DFT results

formula, symmetry, case, method, remark, calculated E_gap [eV]
BeMnTe2, I-42d, -, HSE, not the ground state, 1.74
ZrClI3, P63mc, -, HSE06+D3, -, 3.71
ReWCr10, P-1, "+3% biaxial strain in (001), no Poisson relaxation", HSEsol, -, 0.00
Ba2HfZrF12, C222, -, MGGAC, -, 7.48
Ta2In3, P4/m, -, HISS, -, 0.00
C4H3N3, Pc, pressurized to 6 GPa, PBEsol+D3(BJ), -, 4.02
W2CoPtNi2, P4mm, -, HLE17, -, 0.00
GaSH, Amm2, -, HSEsol, -, 2.83
TaPdNi2, P4/mmm, keeping the TaFeNi2 lattice, HSE, -, 0.00
C14H12O8S4, P-1, "+3.6% uniaxial strain along [100], other dimensions held", GW (G₀W₀@r2SCAN), -, 3.10
orthorhombic nickel monogermanide, Pnma, +2.25% shear deformation between [010] and [100], OFR2, -, 0.00
TaPt7, I4/mmm, -, PBEsol+SOC, -, 0.00